Ag2HgO2 (P43212) | GW (G0W0 from r2SCAN) | calculated VBM–CBM gap 1.43 eV
CuInTeS (I2₁2₁2₁) | GW (G0W0 from HSE06) | calculated VBM–CBM gap 1.07 eV
AgPdTeO₆ (P3̄1c) | HSE06 | calculated VBM–CBM gap 0.29 eV
Ca2VN3 (C2/c) | GW (G0W0 from r2SCAN) | calculated VBM–CBM gap 2.71 eV
Ba₆PN₂ (C2/m) | r2SCAN+rVV10 | calculated VBM–CBM gap 0.13 eV
K₃BaAc₂O₆ (C2/m) | HSE06 | calculated VBM–CBM gap 0.30 eV
Zr₆BCl₁₄ (Cmce) | HSE06 | calculated VBM–CBM gap 0.60 eV
Ba5Sn2Sb (I4/mcm) | r²SCAN | calculated VBM–CBM gap 0.24 eV
Cu2MgSnSe4 (P-42m) | GW (G0W0 from HSE06) | calculated VBM–CBM gap 0.79 eV
Ag3AsS4 (Pmn21) | GW (G0W0 from r2SCAN) | calculated VBM–CBM gap 1.75 eV
Nb₂Co₂GaSb (I4̄2d) | GW (G0W0 from r2SCAN) | calculated VBM–CBM gap 1.02 eV
LaPO₄ (P2₁/c) | GW (G0W0 from r2SCAN) | calculated VBM–CBM gap 8.69 eV; vs expt.: band gap 8.7 eV
YZr₄O₉ (P1) | GW (G0W0 from r2SCAN) | calculated VBM–CBM gap 0.98 eV
BaTi4Se8 (R-3m) | HSE06 | calculated VBM–CBM gap 0.13 eV
Sr₆PN₂ (R3̄) | r2SCAN+rVV10 | calculated VBM–CBM gap 0.34 eV
calcite-type VBO₃ | GW (G0W0 from r2SCAN) | calculated VBM–CBM gap 1.39 eV
marcasite-type FeP₂ | GW (G0W0 from r2SCAN) | calculated VBM–CBM gap 0.75 eV; vs expt.: band gap 0.4 eV (C18)
CuAl₃P₂Se₂ (P4̄m2) | GW (G0W0 from r2SCAN) | calculated VBM–CBM gap 2.16 eV
K₄Al₃Si₃O₁₂ (P4̄3n) | HSE06 | calculated VBM–CBM gap 0.73 eV
KV2O4(IO3)3 (Ima2), on the r2SCAN structure | G0W0 from r2SCAN, plus r2SCAN's shift by spin-orbit coupling | calculated VBM–CBM gap 3.09 eV
chalcopyrite CuAlS₂ | GW (G0W0 from r2SCAN) | calculated VBM–CBM gap 3.32 eV; vs expt.: band gap 3.5 eV (chalcopyrite)
CsVS₃ (P1̄) | HSE06 | calculated VBM–CBM gap 1.59 eV
CaYCuSeS2 (Cmcm) | GW (G0W0 from r2SCAN) | calculated VBM–CBM gap 2.54 eV
Cu₂CdSiSe₂S₂ (Fmm2) | GW (G0W0 from r2SCAN) | calculated VBM–CBM gap 1.92 eV
NbV₂O₆ (P1) | GW (G0W0 from r2SCAN) | calculated VBM–CBM gap 1.13 eV
K₃Li₂TlF₉ (P3̄m1) | HSE06 | calculated VBM–CBM gap 0.26 eV
Y₃Np₂O₁₀ (C2/m) | HSE06 | calculated VBM–CBM gap 1.50 eV
NaPdTeO₆ (P3̄1c) | HSE06 | calculated VBM–CBM gap 0.38 eV
Cu2CdIn2Se5 (Cm) | GW (G0W0 from HSE06) | calculated VBM–CBM gap 0.86 eV
K₄Ce₃AgS₈ (R3̄m) | HSE06 | calculated VBM–CBM gap 1.19 eV
Ac₃NiGa₂O₉ (P3̄m1) | HSE06 | calculated VBM–CBM gap 0.23 eV
delafossite AgCrO₂ (R3̄m) | HSE06 | calculated VBM–CBM gap 3.13 eV; vs expt.: band gap 1.68 eV